Calculated properties

Q: What does rev-vdW-DF2 give for Ga$_2$PBr in #156?
A: The density ρ is 3.695 g/cm3, the ⟨d$_{NN}$⟩ is 2.564 Å, the unit-cell edge length a is 3.911 Å, the cell length c is 33.96 Å and the ⟨d$_{NN}$⟩ (Br site, 3-fold coordination) is 2.797 Å.